With a collision-limit estimate on ωB97M(2)//PBE0-D3(BJ), we obtain for the gas-phase reaction [Ge(NEtMe)2]2 → 2 Ge(NEtMe)2 (remark: not checked against measurements) a log10 of the upper-bound first-order rate constant (s⁻¹) in the high-pressure limit at 200 °C of 11.6 and a log10 of the upper-bound first-order rate constant (s⁻¹) in the high-pressure limit at 300 °C of 13.0.
Calculations on the gas-phase reaction Mg(acac)2(thf) → Mg(acac)2 + THF (acac: acetylacetonato, thf: tetrahydrofuran) with a collision-limit estimate on ωB97M(2)//PBE0-D3(BJ) (remark: not checked against measurements) yield a log10 of the upper-bound first-order rate constant (s⁻¹) in the high-pressure limit at 200 °C of 12.1.
With a collision-limit estimate on PBE0-D3(BJ), we obtain for the gas-phase reaction LiEt → Li + Et (remark: not checked against measurements) a log10 of the upper-bound first-order rate constant (s⁻¹) in the high-pressure limit at 200 °C of 0.4, a log10 of the upper-bound first-order rate constant (s⁻¹) in the high-pressure limit at 300 °C of 3.2 and a log10 of the upper-bound first-order rate constant (s⁻¹) in the high-pressure limit at 400 °C of 5.1.
Calculations on the gas-phase reaction GeH3Et → GeH3 + Et with a collision-limit estimate on ωB97M-V//PBE0-D3(BJ) (remark: not checked against measurements) yield a log10 of the upper-bound first-order rate constant (s⁻¹) in the high-pressure limit at 200 °C of -14.9, a log10 of the upper-bound first-order rate constant (s⁻¹) in the high-pressure limit at 300 °C of -9.0 and a log10 of the upper-bound first-order rate constant (s⁻¹) in the high-pressure limit at 400 °C of -4.9.
Calculations on the gas-phase reaction Co(nacnac)3 → Co(nacnac)2 + nacnac (nacnac: N,N'-dimethyl-2,4-pentanediiminato) with a collision-limit estimate on PBE0-D3(BJ) (remark: not checked against measurements; the functionals disagree widely; at the collision or kT/h limit) yield a log10 of the upper-bound first-order rate constant (s⁻¹) in the high-pressure limit at 200 °C of 13.0, a log10 of the upper-bound first-order rate constant (s⁻¹) in the high-pressure limit at 300 °C of 13.1 and a log10 of the upper-bound first-order rate constant (s⁻¹) in the high-pressure limit at 400 °C of 13.1.
With a collision-limit estimate on CCSD(T)//PBE0-D3(BJ), we obtain for the gas-phase reaction [Ag(NMe2)]2 → 2 Ag(NMe2) (remark: not checked against measurements) a log10 of the upper-bound first-order rate constant (s⁻¹) in the high-pressure limit at 200 °C of -2.6, a log10 of the upper-bound first-order rate constant (s⁻¹) in the high-pressure limit at 300 °C of 1.2 and a log10 of the upper-bound first-order rate constant (s⁻¹) in the high-pressure limit at 400 °C of 3.9.
With a collision-limit estimate on CCSD(T)//PBE0-D3(BJ), we obtain for the gas-phase reaction BiH2(SMe) → BiH2 + SMe (remark: not checked against measurements) a log10 of the upper-bound first-order rate constant (s⁻¹) in the high-pressure limit at 200 °C of -4.9, a log10 of the upper-bound first-order rate constant (s⁻¹) in the high-pressure limit at 300 °C of -1.0 and a log10 of the upper-bound first-order rate constant (s⁻¹) in the high-pressure limit at 400 °C of 1.8.
With a collision-limit estimate on CCSD(T)//PBE0-D3(BJ), we obtain for the gas-phase reaction [SrCl2]2 → 2 SrCl2 (remark: not checked against measurements) a log10 of the upper-bound first-order rate constant (s⁻¹) in the high-pressure limit at 200 °C of -9.0, a log10 of the upper-bound first-order rate constant (s⁻¹) in the high-pressure limit at 300 °C of -4.2 and a log10 of the upper-bound first-order rate constant (s⁻¹) in the high-pressure limit at 400 °C of -0.8.
Calculations on the gas-phase reaction Bi(NEtMe)3 → Bi(NEtMe)2 + NEtMe with a collision-limit estimate on ωB97M-V//PBE0-D3(BJ) (remark: not checked against measurements) yield a log10 of the upper-bound first-order rate constant (s⁻¹) in the high-pressure limit at 200 °C of 0.1, a log10 of the upper-bound first-order rate constant (s⁻¹) in the high-pressure limit at 300 °C of 3.7 and a log10 of the upper-bound first-order rate constant (s⁻¹) in the high-pressure limit at 400 °C of 6.2.
With a collision-limit estimate on CCSD(T)//PBE0-D3(BJ), we obtain for the gas-phase reaction InHCl2 → InCl2 + H (remark: not checked against measurements) a log10 of the upper-bound first-order rate constant (s⁻¹) in the high-pressure limit at 200 °C of -14.8, a log10 of the upper-bound first-order rate constant (s⁻¹) in the high-pressure limit at 300 °C of -9.4 and a log10 of the upper-bound first-order rate constant (s⁻¹) in the high-pressure limit at 400 °C of -5.5.
With a collision-limit estimate on ωB97M(2)//PBE0-D3(BJ), we obtain for the gas-phase reaction LaMe3 → LaMe2 + Me (remark: not checked against measurements) a log10 of the upper-bound first-order rate constant (s⁻¹) in the high-pressure limit at 200 °C of -10.8, a log10 of the upper-bound first-order rate constant (s⁻¹) in the high-pressure limit at 300 °C of -5.9 and a log10 of the upper-bound first-order rate constant (s⁻¹) in the high-pressure limit at 400 °C of -2.4.
With a collision-limit estimate on ωB97M-V//PBE0-D3(BJ), we obtain for the gas-phase reaction La(tBu)3 → La(tBu)2 + tBu (remark: not checked against measurements) a log10 of the upper-bound first-order rate constant (s⁻¹) in the high-pressure limit at 200 °C of -6.6, a log10 of the upper-bound first-order rate constant (s⁻¹) in the high-pressure limit at 300 °C of -1.9 and a log10 of the upper-bound first-order rate constant (s⁻¹) in the high-pressure limit at 400 °C of 1.3.
With a collision-limit estimate on PBE0-D3(BJ), we obtain for the gas-phase reaction TiCl3(OSiH3) → TiCl2(OSiH3) + Cl (remark: not checked against measurements) a log10 of the upper-bound first-order rate constant (s⁻¹) in the high-pressure limit at 200 °C of -24.1, a log10 of the upper-bound first-order rate constant (s⁻¹) in the high-pressure limit at 300 °C of -16.7 and a log10 of the upper-bound first-order rate constant (s⁻¹) in the high-pressure limit at 400 °C of -11.6.
With a collision-limit estimate on PBE0-D3(BJ), we obtain for the gas-phase reaction Ti(NMe2)(OiPr)3 → Ti(OiPr)3 + NMe2 (remark: not checked against measurements) a log10 of the upper-bound first-order rate constant (s⁻¹) in the high-pressure limit at 200 °C of -10.5, a log10 of the upper-bound first-order rate constant (s⁻¹) in the high-pressure limit at 300 °C of -4.9 and a log10 of the upper-bound first-order rate constant (s⁻¹) in the high-pressure limit at 400 °C of -1.1.
With a collision-limit estimate on ωB97M-V//PBE0-D3(BJ), we obtain for the gas-phase reaction CuCp(vtms) → CuCp + SiMe3(vinyl) (vtms: vinyltrimethylsilane) (remark: not checked against measurements; unsure, as CCSD(T) disagrees) a log10 of the upper-bound first-order rate constant (s⁻¹) in the high-pressure limit at 200 °C of -0.3, a log10 of the upper-bound first-order rate constant (s⁻¹) in the high-pressure limit at 300 °C of 3.1 and a log10 of the upper-bound first-order rate constant (s⁻¹) in the high-pressure limit at 400 °C of 5.4.
With a collision-limit estimate on CCSD(T)//PBE0-D3(BJ), we obtain for the gas-phase reaction YCp3(PH3) → YCp3 + PH3 (remark: not checked against measurements) a log10 of the upper-bound first-order rate constant (s⁻¹) in the high-pressure limit at 200 °C of 12.2 and a log10 of the upper-bound first-order rate constant (s⁻¹) in the high-pressure limit at 300 °C of 13.0.